## monoclinic C3H6CrN2O6 (P21/m), at 2 GPa
HSE06 results
computed E_gap: 2.8 eV

## tetragonal Co2NiGe (cobalt nickel germanide) (P4/mmm)
HSE06 results
computed E_gap: 0.0 eV